When Sc4CoPt (C2/c) is calculated with DFT (r2SCAN), the shortest Sc–Co distance is 2.60 Å and the shortest Sc–Pt distance is 2.77 Å. We ran DFT (r2SCAN) on Mg3Pd13 (#38) and found that its shortest Mg–Pd distance is 2.68 Å.